Simulation summary

r2SCAN predicts that CuGeF6 [P-1] (at 600 K) has a lattice thermal conductivity (a) of 2.9 W/(m K), a lattice thermal conductivity (b) of 2.2 W/(m K) and a lattice thermal conductivity (c) of 3.5 W/(m K).